With DFT-r2SCAN, we obtain for GaAlAs2 (P-4m2) with Zn on 12.5% of the Ga sites (1.4×10²¹ cm⁻³) (ordered alloy, periodic array of neutral dopants, at the undoped r2SCAN lattice, no spin-orbit coupling) (remark: not checked against measurements) a relative band velocity at E_F (doped/undoped, with the dopant-array band-folding correction) of 0.99, a Fermi-surface spectral weight of the unfolded band of 85 %, a contribution of zinc orbitals to the band on the Fermi surface (FS) of 5.0 % and a contribution of the replaced host atom to the band at the Fermi surface before doping of 1.9 %.